Calculated properties

Crystal, Space group, System, Method, Remark, Result
monoclinic hafnium oxide, "P2_1/c, No. 14", "La substitutional on Hf paired with a S substitutional on O, charge -1, on the O site with 3 Hf at 2.04 to 2.14 Å, atom: O with 2 Hf at 1.97 to 2.09 Å and 1 La at 2.25 Å, 2.2 Å from the defect", r²SCAN ΔSCF, such values missed their lab check, O 1s core-level shift relative to the same site in the perfect crystal -0.54 eV; O 1s core-level binding energy shift relative to the average over O sites in the perfect crystal -0.79 eV; initial-state O 1s binding-energy shift with respect to the corresponding site in the pristine crystal -0.51 eV; final-state term of the O 1s CLS (referenced to the equivalent site in the defect-free bulk) -0.03 eV
"silicon–oxygen bond rupture in a cluster model of P2O5–SiO2 glass, SiF3-OPO(OH)2, on reaction with the HF2⁻ anion in aqueous media", -, "3 extra explicit H2O, [etchant] = 1 M, associative pathway", ωB97M-V/C-PCM//B3LYP-D4, this method missed its lab check, "relative Gibbs energy of the pre-reactive complex (25 °C, separated reactants as zero) -15.7 kJ/mol"
monoclinic ZrO2, P21/c, "Cl on O's site next to Y on Zr's site, charge +1, spin 1/2, on the O site with 3 Zr at a mean 2.09 Å, about C1 symmetry, nucleus: O with 3 Zr at 2.21 to 2.30 Å and 1 Cl at 2.37 Å, with the most spin", PBEsol on HSE06 geometries, this charge is never the stable one, ¹⁷O isotropic hyperfine coupling constant -25.5 MHz; uniaxial hyperfine constant b of the oxygen-17 nucleus (A∥ = a + 2b) -86.4 MHz; eQV_zz/h at the ¹⁷O nucleus -8.81 MHz; net unpaired spin inside the atomic Voronoi polyhedron 0.568 electrons
Cl on O's site in amorphous In-Ga oxide (In:Ga = 3:1), -, -, DD-PBE0, a learned potential made the glass; not checked against measurements; a lower hop is often missed; one hop doesn't show how mobile it is, "standard deviation across sites of the lowest single-hop activation energy of Cl, charge +1 0.50 eV"
"initially bare Ge(100), with buckled dimers (p(2×2)), then modified (added HF: 0.8 per nm²)", -, "recoil ejection of F from the surface, kick along the outward normal to the F atom, which has 1 F-Ge bond to the surface and is outermost, 1.28 nm² cell at 0 K, one trajectory after a recoil of 5.239 eV", r²SCAN molecular dynamics, -, upward displacement of the F atom at 7.73 fs 0.53 Å; upward displacement of the F atom at 16.61 fs 1.04 Å; upward displacement of the F atom at 27.11 fs 1.53 Å; upward displacement of the F atom at 40.61 fs 2.04 Å; upward displacement of the F atom at 55.61 fs 2.55 Å
amorphous In-Ga-Zn-O (In:Ga:Zn = 1:1:2), -, "mean spectrum of 64 random O atoms, 1 eV-broadened spectrum of the pristine material, energy-calibrated to the exp. ZnO peak", r²SCAN with half a core hole, not checked against measurements; a learned potential made the glass, peak photoabsorption cross section in the single-peaked O K-edge spectrum 1.00 Mb
Sn at the coincidence interface of Mo(110) with Si-terminated 3C-SiC(111), -, "one solute atom per 0.84 nm², matched at 6:5 surface cells, rotated by 19.5°, SiC strained by 2.3% and 0.2%", r²SCAN, "not checked against measurements; an idealized interface, with no sites tried inside the SiC", "ΔE_seg (free surface) for a solute moving from a bulk Mo substitutional site onto the Mo fracture surface, negative if bound -2.63 eV"
the reaction Rh(acac)(CO)2* → Rh(CO)2* + acac* on Rh(211) precovered with 5.6 CH3 per nm², -, "1.78 nm² cell, acac: acetylacetonate", harmonic transition-state theory on RPBE//rev-vdW-DF2, "may be too fast, as any rise to the separated fragments isn't counted; the reactant is unbound in this method, so this means little", log10 of the forward rate constant in s⁻¹ at 200 °C 9.5; log10 of the forward rate constant in s⁻¹ at 300 °C 10.0; log10 of the forward rate constant in s⁻¹ at 400 °C 10.4
"threefold-coordinated Ga with a dangling bond, bonded to two Sb and one O, near the interface of Al2O3 on the Ga-terminated GaSb(001) surface", -, "0.2 Å into the GaSb from interface 1, the upper cation-terminated (001) face of GaSb against Al2O3, total charge 0, reaction: Ga• + H2O → Ga-OH + H", HISS + transition-state theory with a kT/h prefactor, "one path at one site in one model; the released atom ends up bonded, not free; more than one step, with one saddle converged; the reactants have a lower arrangement; not checked against measurements", base-10 logarithm of the zero-point-corrected forward rate in s⁻¹ at 125 °C 8.2; base-10 logarithm of the zero-point-corrected forward rate in s⁻¹ at 400 °C 10.4
RuAl, Pm-3m, "Ti migration by the vacancy mechanism, starting from Ti on Ru's site and a vacancy of Ru, whose lowest pair has Ti moved to Al's site", PBEsol on r²SCAN geometries, not checked against measurements; an upper bound; activation energies built on it missed their lab check, "activation energy for migration in three dimensions 2.60 eV; peak energy of the highest impurity–vacancy exchange step, measured from the most strongly bound impurity–vacancy pair 1.80 eV"
"W/o-Hf0.5Zr0.5O2/W stack in short circuit ((001)-oriented Pca2_1 film, (110)-oriented metal)", -, "8 cation planes thick, ordered alloy, bcc W strained to fit the film, abrupt single-domain model, polarization counted from cubic fluorite, polarized from bottom to top, one added O atom between cation planes 5 and 6 from the bottom, one per 79 Å², neutral cell, planes counted from the interface the polarization points away from", r²SCAN+rVV10, not checked against measurements, plane-resolved DOS at E = EF in cation plane no. 7 0.0089 per eV per cation; plane-resolved DOS at E = EF in cation plane no. 8 0.19 per eV per cation
amorphous In-Ga-Zn-O (In:Ga:Zn = 3:1:1), -, "O atom (bonded to 3 In and 1 Ga; 3.02 Å from the defect) at an O vacancy holding one H (charge +1; as H on metal; the missing O was bonded to 3 In and 1 Zn; nearest metals In at 2.1 Å, In at 2.2 Å, Zn at 2.6 Å, In at 2.7 Å and Zn at 2.9 Å)", r²SCAN, "not checked against measurements; a learned potential made the glass; without the cell's charged background, about 0.2 eV higher per unit of positive charge; with the core hole its sign may differ", initial-state O 1s core-level shift (CLS) from the mean O binding energy in the defect-free film 0.39 eV; defect-induced initial-state shift in the O 1s binding energy of the same atom 0.07 eV
(101) face of alpha-cristobalite SiO2 carrying 4.9 hydroxyls per square nanometre as single silanols, -, "surface O atom (bonded to Si, and to Hf of the adsorbate; 0.3 Å below the adsorbate-free surface's top heavy atom) beside the adsorbed product of the step O-HfCl3* + AcOH → O-HfCl2(OAc)* + HCl (earlier: HfCl4 binds at O-H and loses Cl as HCl), surface coverage 0.61 nm⁻²", r²SCAN ΔSCF on r²SCAN+rVV10 geometries, "its lab check passed, but had no case like this; the product may have lower forms", "EB(O 1s) (adsorbate-free surface E_vac = 0, calibrated to one experimental line) 537.10 eV; binding energy offset of the oxygen 1s photoemission peak from the substrate's own peak -0.87 eV; initial-state contribution to the O 1s core-level shift relative to the substrate peak -0.24 eV; O 1s final-state shift vs. the substrate line -0.63 eV"
interstitial fluorine just below the ruthenium (10-10) surface, -, "energetically most favourable site 2.15–4.3 Å into the slab, at 1.4 F atoms per square nanometre", rev-vdW-DF2, -, wavenumber ν̃ of the lowest of three localised fluorine vibrations in a static lattice 290 cm^-1; middle of three vibrational eigenfrequencies with only the F atom free to move 423 cm^-1; highest of the three F normal-mode frequencies in a rigid host 518 cm^-1
4H-SiC, P63mc, "La on C's site, 4H polytype, hexagonal (h) C site, charge +3, La relaxed off the site, no free-carrier scattering, averaged over directions", r²SCAN + T-matrix and Boltzmann transport, this method missed its lab check on dopants that give free carriers; the defect's scattering is probably a little low, phonon thermal conductivity at 300 K and a defect density of 1 × 10¹⁷ cm⁻³ 423 W/(m·K); κ_lat(300 K) at a defect concentration of 1×10¹⁸ cm⁻³ 387 W/(m·K); phonon thermal conductivity at 300 K and a defect density of 1 × 10¹⁹ cm⁻³ 258 W/(m·K); lattice thermal conductivity at 300 K for a defect concentration of 1 × 10²⁰ cm⁻³ 100 W/(m·K)
Ga2O3 in the amorphous phase, -, "O atom (bonded to 3 Ga; 3.33 Å from the defect) at interstitial H (charge -1; as a hydroxyl; nearest metals Ga at 2.4 Å, Ga at 2.6 Å, Ga at 3.0 Å, Ga at 3.4 Å and Ga at 3.4 Å)", HSE06 on r²SCAN geometries, such values missed their lab check; a learned potential made the glass; metals trap two of the electrons; includes a lasting rearrangement of the glass, ¹⁷O quadrupolar coupling constant C_Q 4.24 MHz
amorphous In-Ga-Zn-O (In:Ga:Zn = 1:3:6), -, "O atom (bonded to 2 Ga and 1 Zn; 3.10 Å from the defect) at an O vacancy holding one H (charge -1; as H on metal; the missing O was bonded to 1 Ga and 3 Zn; nearest metals Zn at 1.5 Å, Ga at 1.7 Å, Zn at 2.0 Å, Zn at 2.3 Å and Ga at 3.4 Å)", HSE06 on r²SCAN geometries, "such values missed their lab check; a learned potential made the glass; metals trap two of the electrons, and in HSE06 such forms are almost never as stable as charge +1; the sign means little, as η is near 1", ¹⁷O quadrupolar coupling constant C_Q 4.67 MHz
amorphous In2O3, -, "O atom (bonded to 4 In; 3.06 Å from the defect) at interstitial H (charge +1; as a hydroxyl; nearest metals In at 2.6 Å, In at 2.7 Å, In at 2.7 Å, In at 2.9 Å and In at 2.9 Å)", r²SCAN, "not checked against measurements; a learned potential made the glass; without the cell's charged background, about 0.2 eV higher per unit of positive charge; with the core hole its sign may differ", initial-state O 1s core-level shift (CLS) from the mean O binding energy in the defect-free film 0.37 eV; defect-induced initial-state shift in the O 1s binding energy of the same atom 0.08 eV
anatase titanium dioxide, "I4_1/amd, No. 141", "Cr substitutional on Ti, net spin moment: 2 μB for charge +2, 1 μB for charge +1", HISS, the same atoms are lower as another defect; the spin is unsure; the host itself traps this carrier about as well; this method missed its lab check, (2+/1+) level relative to the valence band maximum 1.28 eV; (2+/1+) level's depth below the conduction band minimum 3.19 eV
gallium antimonide, "F-43m, No. 216", "Te substituting for Sb at the Sb core of a 90° Shockley partial, Burgers vector 1/6⟨112⟩, line along ⟨110⟩, glide plane (111), core structure: glide set, with the double-period reconstruction, one defect per 17.3 Å of line", r²SCAN, -, "nearest-neighbour distance of Te in the bulk, charge state +1 2.76 Å; Löwdin charge of Te in the bulk, charge state +1 0.28 e"
gas-phase formation of CoCl(CO)3 and Ti(CH2CHCH2)Cl3 from Co(CH2CHCH2)(CO)3 and TiCl4 via ligand exchange, -, -, r²SCAN-D4//ωB97X-D3(BJ), not checked against measurements, "ΔHTS (T = 298 K, triplet, step 2/2, rel. to separated reactants) 131.9 kJ/mol"
"elementary step Al(CH3)3* → Al(CH3)2* + CH3* on NiAl(110) (Al/Ni termination) precovered with 1.2 N,N'-diisopropylacetamidinate per nm²", -, "1.64 nm² cell, iPr-amd: N,N'-diisopropylacetamidinate", harmonic transition-state theory on r²SCAN+rVV10//rev-vdW-DF2, the same calculation in rev-vdW-DF2 missed its lab check on clean surfaces' barriers; the saddle has no imaginary mode on a rigid slab, "log10 of the reverse rate constant in s⁻¹ at 300 °C, per site at unit coverages 9.2"
Si(111):H (1 H per top Si), -, "etch step (*Si)Si(OH)3 + H(g) → *Si• + SiH(OH)3(g) (H• breaking the last Si-Si back bond), in-plane cell area of 1.15 nm²", r²SCAN+rVV10, "a state is metallic, and so sensitive to the k-mesh", dipole change Δμ per cell along the outward surface normal (TS minus starting surface) 0.06 e Å; Hirshfeld charge at the saddle point on the H atom taking part in the reaction -0.06 e
a-InGaO (In:Ga = 1:5), -, "O atom (bonded to 1 In and 2 Ga; 2.84 Å from the defect) at interstitial H (charge -1; as H on metal; nearest metals Ga at 1.6 Å, In at 2.0 Å, In at 3.3 Å, Ga at 3.4 Å and Ga at 3.5 Å)", LAK on r²SCAN geometries, such values missed their lab check; a learned potential made the glass; usually not the lowest form at this charge, ¹⁷O quadrupolar coupling constant C_Q 4.81 MHz
surface reaction IrF6_ads → IrF5_ads + F_ads on Ir(111) with 15.5 × 10¹⁴ cm⁻² of preadsorbed Zn, -, A = 1.03 nm², optB88-vdW//rev-vdW-DF2, the same calculation in rev-vdW-DF2 missed its lab check on clean surfaces' barriers; it binds differently on the clean surface, "transition-state destabilisation relative to the clean surface, both energies referenced to the gas (positive = less stable) -1.34 eV"
"slab model of the monoclinic ZrO2 (-111) surface (P21/c, free-standing, 6 cation layers)", -, "with 2 H2O taken up on each face, doped with 1 Al for Zr and 1 interstitial H per 44 Å² cell, dopants in the outermost cation layer", r²SCAN+rVV10, not checked against measurements, "average bond-vector distortion on doping, cation layer 1 counted from the dopant side 0.34 Å; average bond-vector distortion on doping, cation layer 2 counted from the dopant side 0.12 Å; average bond-vector distortion on doping, cation layer 3 counted from the dopant side 0.05 Å; average bond-vector distortion on doping, cation layer 4 counted from the dopant side 0.03 Å; average bond-vector distortion on doping, cation layer 5 counted from the dopant side 0.01 Å; average bond-vector distortion on doping, cation layer 6 counted from the dopant side 0.01 Å"
a shorted capacitor of polar (Pca21) HfO2 (001) between Mo(110) electrodes, -, "8 cation planes thick, bcc Mo strained to fit the film, abrupt single-domain model, polarization counted from cubic fluorite, with 1/2 O removed for each outermost cation at its top interface, polarized toward the top interface", TASK on r²SCAN+rVV10 geometries, not checked against measurements, top-interface CBO shift from the stoichiometric-interface value -1.55 eV
O vacancy in amorphous In–Ga–Zn–O with a cation ratio In:Ga:Zn of 10:1:1, -, "number of atoms: 177, sample index: 5, Fermi level: CBM, reference: ½O2", HISS, a learned potential made the glass; not checked against measurements, E_f at the most stable site (q = +2) 1.95 eV
single iron adatom on a bare TiC(100) surface, -, -, r²SCAN+rVV10, this method missed its lab check on barriers, adatom migration barrier for hopping in the most favorable direction 0.190 eV
gas-phase insertion MoH2(EtCp)2 + SiF2 → MoH(SiHF2)(EtCp)2, -, -, transition-state theory with Eckart tunneling on PW6B95-D3(BJ)//ωB97X-D3(BJ), "the same calculation in ωB97M-V missed its lab check on rates; part of the path wasn't followed, so the barrier may be higher; may be far slower at low pressure", log10 of the high-pressure-limit rate constant (cm³ molecule⁻¹ s⁻¹) at 100 °C -17.5; log10 of the high-pressure-limit rate constant (cm³ molecule⁻¹ s⁻¹) at 200 °C -17.0; log10 of the high-pressure-limit rate constant (cm³ molecule⁻¹ s⁻¹) at 300 °C -16.6; log10 of the high-pressure-limit rate constant (cm³ molecule⁻¹ s⁻¹) at 400 °C -16.3
2H-MoSe2 (space group P63/mmc) doped with 2.0×10²¹ cm⁻³ fluorine occupying 6.25% of the selenium sites, -, "bulk layered, fixed cell of the undoped crystal (r2SCAN+rVV10), periodic neutral dopants, mirror-only m site, SOC excluded", r²SCAN on r²SCAN+rVV10 geometries, "not checked against measurements; another form is close in energy, and other methods may prefer it; other states lie between the host-like edges", theoretical doping-induced change in the separation of the host-like conduction and valence band edges 0.030 eV
copper, "Fm-3m, No. 225", "ordered Li-for-Cu substitution (1 per 16 Cu sites), neutral Cu15Li cell of space group Im-3m, uniaxial tension along [110], other stress components relaxed", RPBE, not checked against measurements; earlier instabilities weren't tested, ideal tensile strength σ_ideal at the first Cauchy stress maximum 4.15 GPa; critical engineering strain εc at peak tensile stress 7.5 %; ideal tensile strength change (σ_alloy − σ_host)/σ_host -6.3 %